First-principles data

phenol adsorbed on bare cubic TaN(100), distorted, not dissociated, surface concentration 0.65E14 cm-2 by rev-vdW-DF2 (remark: the thin slab distorts; the surface is metastable, as it has a lower form) => shortest bond from adsorbate C to surface Ta 2.34 Å